1. Al₃GaMg₂O₈ in No. 8, neutral vacant O site (Va(O)) (site 2 of 8), 28 atoms per supercell, pure elements as reference: PBEsol+D3 (remark: doubtful: it includes the strain energy of another functional's geometry) defect formation energy 4.2 eV
2. ScLuSi₂O₇ in No. 5, neutral vacant O site (Va(O)) (site 2 of 4), 33 atoms per supercell, pure elements as reference: GGA-PBE (remark: doubtful: it includes the strain energy of another functional's geometry) defect formation energy 5.9 eV
3. Al, neutral interstitial C atom (Cᵢ), 27 atoms per supercell, pure elements as reference: SevenNet-0 (machine-learned potential) defect formation energy 1.2 eV
4. Ru4GeSi3 in R3, neutral Ge-on-Si antisite, 32-atom cell, from the pure elements: GGA-PBEsol defect formation energy 0.8 eV